First-principles data

DFT (r2SCAN) run on ZrIn2 [Pnma] finished: mean imaginary dielectric constant ε₂ due to interband transitions at wavelengths of 800 to 2500 nm = 26
DFT (r2SCAN) run on LaRhAu [P21/c] finished: mean imaginary dielectric constant ε₂ due to interband transitions at wavelengths of 800 to 2500 nm = 29
DFT (r2SCAN) run on V4Mn3Ir [Pmmm] finished: mean imaginary dielectric constant ε₂ due to interband transitions at wavelengths of 800 to 2500 nm = 35
DFT (r2SCAN) run on CaY2Pt3 [P4/mmm] finished: mean imaginary dielectric constant ε₂ due to interband transitions at wavelengths of 800 to 2500 nm = 12